First-principles data

* LaGaGeH (space group P3m1, trigonal): Boltzmann equation in r²SCAN+rVV10 (remark: without scattering by electrons; metallic, and in good metals electrons carry most of the heat; the lattice part leaves out scattering by electrons, so may be too high) ratio of the best direction's lattice thermal conductivity to the worst's at 300 K by the Boltzmann equation in r2SCAN 1.61, lattice thermal conductivity in its worst direction at 300 K by the Boltzmann equation in r2SCAN 2.12 W/(m K), mean lattice thermal conductivity at 300 K by the Boltzmann equation in r2SCAN 2.98 W/(m K), mean lattice thermal conductivity in r2SCAN with dispersion forces at 300 K in grains of 20 nm 1.85 W/(m K)
* Zr₄NiCu (space group I422, tetragonal): r²SCAN density 7.23 g/cm³, energy above competing phases 15 meV/atom, cohesive energy 5.42 eV/atom, states at Fermi level 0.93 per eV per atom
* Hf2Sb3Te (space group Cm): r²SCAN+rVV10 volume 24.6 Å³/atom
* Tm₅Sb₂ (space group Cmcm, orthorhombic), (151) surface: r²SCAN+rVV10 work function 3.54 eV
* BiScO3 (space group C2/c): HSE06 computed least direct gap 4.18 eV, computed band gap with spin-orbit coupling 3.73 eV, density 7.26 g/cm³, energy above competing phases 36 meV/atom
* ordered Cd₀.₇₅Zn₀.₂₅Se (space group P-43m, cubic): HSE06 computed band gap 1.63 eV
* Ca₂CdAs₂ (space group Cmc2₁, orthorhombic), temperature: 300: HSE06+D3 lattice thermal conductivity along c at 300 K by the Boltzmann equation in HSE06 1.35 W/(m K)
* Mg₅ZnO₆ (space group C2/m, monoclinic): a fit to the RPA's screening (on r²SCAN's bands) inverse range of the screening 1.47 Å⁻¹